| compound | space group | system | method | remark | result |
|---|---|---|---|---|---|
| P-3m1 CaMg2Bi2(0001)/P-3m1 CaCd2P2(0001) heterostructure | - | - | r2SCAN+rVV10 with HSE06 band edges | this method missed its lab check | conduction offset (film less substrate) -0.12 eV |
| NiIrGe2 | Pmn21 | 193Ir Mössbauer spectrum | r²SCAN | - | quadrupole splitting (Ir) 2.23 mm/s; field gradient Vzz (Ir) 14.4 ×10²¹ V/m²; field gradient's asymmetry (Ir) 0.08 |